First-principles data

* BaBiClO2 (Cmcm, #63): DFT (LDA) wavenumber of the lowest-lying optical phonon at the Brillouin zone centre (negative if imaginary) 78.91 cm^-1
* hcp Ag, -0.5% axial strain in the [0001] direction: SCC-DFTB (tight binding) wavenumber of the lowest-lying optical phonon at the Brillouin zone centre (negative if imaginary) 39.90 cm^-1
* sinoite (N2OSi2), -1.2% axial strain in the [010] direction: DFT-PBE wavenumber of the lowest-lying optical phonon at the Brillouin zone centre (negative if imaginary) 183.1 cm^-1, mean clamped-ion dielectric constant 3.368, long-wavelength index of refraction (isotropic average) 1.835; vs observed: unstrained N2OSi2 (sinoite, Cmc21): refractive index 1.855 (at 589 nm, greatest principal value)
* lithium indium telluride LiInTe2 (I4/mcm, #140): DFT-PBE wavenumber of the lowest-lying optical phonon at the Brillouin zone centre (negative if imaginary) -130.7 cm^-1
* rhombohedral Bi2Se3 (R-3m), +3% biaxial strain in the (0001) plane, other dimensions held: GFN1-xTB (tight binding) wavenumber of the lowest-lying optical phonon at the Brillouin zone centre (negative if imaginary) 19.37 cm^-1
* ordered WS0.5Se0.5Te (P3m1, #156): r2SCAN+D3(BJ) wavenumber of the lowest-lying optical phonon at the Brillouin zone centre (negative if imaginary) 22.69 cm^-1
* magnesium copper oxide Mg3Cu4O7 (R3m, #160): MACE-MPA-0 (machine-learned potential) wavenumber of the lowest-lying optical phonon at the Brillouin zone centre (negative if imaginary) 30.75 cm^-1
* C (Fd-3m), -0.5% biaxial strain in the (001) plane: DFT (r2SCAN) wavenumber of the lowest-lying optical phonon at the Brillouin zone centre (negative if imaginary) 1332 cm^-1, mean clamped-ion dielectric constant 5.764, long-wavelength index of refraction (isotropic average) 2.401, birefringence (ne − no) 0.014; vs observed: unstrained C (diamond, Fd-3m): electronic permittivity 5.85 (square of refractive index), refractive index 2.417 (average index); unstrained C (graphite, P63/mmc): size of the birefringence 0.5 (single crystal)
* AsCa2O6Sc (I4/m, #87): CHGNet 0.3.0+D3(BJ) (machine-learned potential) wavenumber of the lowest-lying optical phonon at the Brillouin zone centre (negative if imaginary) -64.04 cm^-1
* AlBGaP3 (P3m1, #156): PET-MAD-S 1.6 (machine-learned potential) wavenumber of the lowest-lying optical phonon at the Brillouin zone centre (negative if imaginary) 59.79 cm^-1
* yttrium gallium nitride YGaN2 (P3m1, #156): DFT-PBEsol wavenumber of the lowest-lying optical phonon at the Brillouin zone centre (negative if imaginary) 119.1 cm^-1
* hexagonal MoP, -2.25% (0001) biaxial strain: DFT-PBE wavenumber of the lowest-lying optical phonon at the Brillouin zone centre (negative if imaginary) 407.3 cm^-1